Simulation summary

Calculations on MgSe3Te2Zn4 (R3m) with N12 yield a CBM effective mass of 0.11 mₑ.
Calculations on AgCs3F4 (Immm) with DFT (LDA) yield a CBM effective mass of 0.81 mₑ.
Calculations on magnesium polonide (F-43m) with PBEsol+SOC yield a CBM effective mass of 0.04 mₑ.
Calculations on Br2Cl4MnRb2 (I4/mmm) with MN15-L (remark: doubtful) yield a CBM effective mass of 0.58 mₑ.
With DFT (LDA), we obtain for Ag2AlInO4 (C2/m) a CBM effective mass of 0.41 mₑ.
With DFT (r2SCAN), we obtain for Cd3Se2Te4Zn3 (Cm) a CBM effective mass of 0.11 mₑ.
Calculations on Al2As4In3P (R3m) with DFT (PBEsol) yield a CBM effective mass of 0.04 mₑ.
With DFT (r2SCAN), we obtain for Cd3Zn5S6Se2 (P3m1) a CBM effective mass of 0.17 mₑ.
Calculations on Br2ClHRb4 (P2/m) with SOGGA (remark: doubtful) yield a CBM effective mass of 0.83 mₑ.
Calculations on BrCa2Sb (R-3m) with mBEEF yield a CBM effective mass of 0.49 mₑ.
With AM05+U, we obtain for SrHfNb2O8 (P-3m1) a CBM effective mass of 0.96 mₑ.
With DFT (LDA), we obtain for Mg2SeTe (P4/mmm) a CBM effective mass of 0.23 mₑ.